DFT results

Formula  Symmetry  Theory  DOS within ~0.4 eV of E<sub>F</sub> [states/eV per atom]  Arithmetic mean of the Voigt and Reuss shear moduli [GPa]  VRH-averaged elastic modulus E [GPa]  C<sub>11</sub> [GPa]  C<sub>12</sub> [GPa]  C<sub>13</sub> [GPa]
Mo<sub>3</sub>Ta<sub>4</sub>W<sub>2</sub>  P-3m1  GGA-PBEsol  0.611  103.0  272.7  389.8  195.0  189.9